Calculated properties

Au$_2$Cu$_2$SnBi (I4mm, No. 107), gold-site silver (next to 1 Au, 4 Bi, 4 Cu and 1 Sn), 1 in 10 | LDA | density of states within about 0.4 eV of the Fermi energy 0.350 states/eV per atom
Y$_8$SnSb$_3$Te$_4$ (R-3m, No. 166), neutral tellurium on the antimony site, 32-atom cell | r²SCAN+SOC | density of states within about 0.4 eV of the Fermi energy 0.376 states/eV per atom
Ru$_2$TaVO$_8$ (Imm2, No. 44) | r2SCAN | density of states within about 0.4 eV of the Fermi energy 0.427 states/eV per atom | G$_{VRH}$ 102.2 GPa | Hill-averaged Young's modulus 271.2 GPa | highest zone-center phonon frequency of the computed cell 784.6 cm⁻¹ | ν$_{VRH}$ 0.327 | longitudinal sound velocity v$_l$ (polycrystalline) 7.338 km s⁻¹
Cr$_4$VTe$_8$ (P-3m1, No. 164), tellurium-site selenium (3-fold site), 1 in 16 | r2SCAN | density of states within about 0.4 eV of the Fermi energy 0.433 states/eV per atom | spin polarisation in the vicinity of the Fermi level 63.10 % | total magnetization of the cell 26.93 Bohr magnetons | largest local magnetic moment (spin contribution) 3.424 Bohr magnetons
Fe$_{13}$Ge$_3$ (Pm-3m, No. 221), iron-site chromium (site 2 of 4), 1 in 26 | r²SCAN+rVV10 (remark: doubtful) | density of states within about 0.4 eV of the Fermi energy 0.707 states/eV per atom | spin polarisation in the vicinity of the Fermi level -47.15 % | total magnetization of the cell 59.55 Bohr magnetons | largest local magnetic moment (spin contribution) 2.847 Bohr magnetons
Pt$_3$Ag$_2$ (R-3m, No. 166), neutral vacant silver site, 35-atom cell | r2SCAN | density of states within about 0.4 eV of the Fermi energy 0.796 states/eV per atom
YIr$_3$B$_2$ (P6/mmm, No. 191) | LDA | density of states within about 0.4 eV of the Fermi energy 0.367 states/eV per atom
RhCuAl$_2$ (Fm-3m, No. 225), aluminum-site tin, 1 in 16 | PBEsol | density of states within about 0.4 eV of the Fermi energy 0.370 states/eV per atom
Ca$_2$Pd$_3$Sb (P6$_3$/mmc, No. 194) | r²SCAN+SOC | density of states within about 0.4 eV of the Fermi energy 0.471 states/eV per atom
C15 TaCr$_2$, tantalum-site scandium, 1 in 8 | PBEsol | density of states within about 0.4 eV of the Fermi energy 0.884 states/eV per atom
Hf$_3$C$_2$N (P-3m1, No. 164), neutral vacant nitrogen site, 54-atom cell | rMS-RPBEl | density of states within about 0.4 eV of the Fermi energy 0.158 states/eV per atom
L12 Fe3Ga (Pm-3m) | PBEsol | density of states within about 0.4 eV of the Fermi energy 0.685 states/eV per atom | spin polarisation in the vicinity of the Fermi level -13.03 % | largest local magnetic moment (spin contribution) 2.342 Bohr magnetons [measured: Fe3Ga (Fm-3m): ordered moment = 2.18 μB (for Fe, 298 K, site D)]
TiMnCu$_4$Ga$_2$ (P4/mmm, No. 123) | GAM | density of states within about 0.4 eV of the Fermi energy 0.366 states/eV per atom | spin polarisation in the vicinity of the Fermi level 6.88 % | largest local magnetic moment (spin contribution) 3.868 Bohr magnetons
shandite-type Pd$_3$Tl$_2$S$_2$, neutral vacant sulfur site, 28-atom cell | MVS | density of states within about 0.4 eV of the Fermi energy 0.514 states/eV per atom
V$_2$Pd$_8$As (P-1, No. 2), palladium-site gold (next to 1 As), 1 in 24 | PBEsol | density of states within about 0.4 eV of the Fermi energy 0.782 states/eV per atom
CaPdZn$_{11}$ (P-1, No. 2), zinc-site aluminum (next to 1 Ca, 1 Pd and 12 Zn), 1 in 22 | PBEsol | density of states within about 0.4 eV of the Fermi energy 0.317 states/eV per atom
Fe4Co3PtNi2 (Amm2), neutral Pt vacancy, 50-atom cell | PBEsol | density of states within about 0.4 eV of the Fermi energy 1.117 states/eV per atom | spin polarisation in the vicinity of the Fermi level -32.33 % | total magnetization of the cell 83.5 Bohr magnetons | largest local magnetic moment (spin contribution) 2.748 Bohr magnetons
Ti$_3$Ta$_2$Al$_2$C$_3$ (R3m, No. 160) | vdW-DF2 | density of states within about 0.4 eV of the Fermi energy 0.358 states/eV per atom
URhGa$_5$ (P4/mmm, No. 123), uranium-site tantalum, 1 in 4 | PBEsol+SOC (remark: doubtful) | density of states within about 0.4 eV of the Fermi energy 0.720 states/eV per atom | total magnetization of the cell 1.698 Bohr magnetons | largest local magnetic moment (spin contribution) 1.302 Bohr magnetons | largest orbital moment magnitude on any atom 1.271 Bohr magnetons
IrZnGa$_4$ (I4/mcm, No. 140) | HISS | density of states within about 0.4 eV of the Fermi energy 0.331 states/eV per atom
Sr$_3$CuSn$_3$ (P-1, No. 2) | HISS | density of states within about 0.4 eV of the Fermi energy 0.237 states/eV per atom
6R-tantalum diselenide (R3m, No. 160), tantalum-site gold (site 1 of 2), 1 in 8 | vdW-DF-cx | density of states within about 0.4 eV of the Fermi energy 0.548 states/eV per atom
TiAlN (I-4m2), neutral Ti vacancy, 30-atom cell | PBEsol (remark: doubtful: the average over energy may be far from the value at the Fermi level itself, and can even change the other way) | density of states within about 0.4 eV of the Fermi energy 0.526 states/eV per atom
Ta$_6$PtSn (Pm-3, No. 200), neutral platinum on the tin site, 32-atom cell | PBEsol | density of states within about 0.4 eV of the Fermi energy 1.003 states/eV per atom
gamma-titanium aluminide (P4/mmm, No. 123), aluminum-site arsenic, 6.25% As | r2SCAN | density of states within about 0.4 eV of the Fermi energy 0.754 states/eV per atom
Nb4WSe10 (Cm), neutral Se vacancy (site 3 of 10), 45-atom cell | rVV10 (remark: doubtful: it relaxed to a cell whose proportions differ from the given one's by over 8%) | density of states within about 0.4 eV of the Fermi energy 0.673 states/eV per atom
V$_5$Tl (Cmmm, No. 65) | WC | density of states within about 0.4 eV of the Fermi energy 0.940 states/eV per atom
Li$_4$AgCu (Amm2, No. 38) | r²SCAN+SOC | density of states within about 0.4 eV of the Fermi energy 0.325 states/eV per atom
Ba$_2$ScPd$_4$Sb$_3$ (P-4m2, No. 115), antimony-site bismuth (5-fold site), 6.67% Bi | r²SCAN+SOC | density of states within about 0.4 eV of the Fermi energy 0.533 states/eV per atom
Zr$_5$Sb$_3$ (P6$_3$/mcm, No. 193), neutral zirconium interstitial, 32-atom cell | r2SCAN | density of states within about 0.4 eV of the Fermi energy 0.693 states/eV per atom
L12 Pt$_3$In, indium-site arsenic, 6.25% As | r2SCAN | density of states within about 0.4 eV of the Fermi energy 0.645 states/eV per atom
A15 V$_3$Al, aluminum-site rhenium, 25% Re | HSE06 | density of states within about 0.4 eV of the Fermi energy 0.836 states/eV per atom